DFT results

Al$_{2}$Se$_{5}$ [C2/m], ultrathin sheet, 1 layer | rVV10 | electron effective mass m*: 0.32 mₑ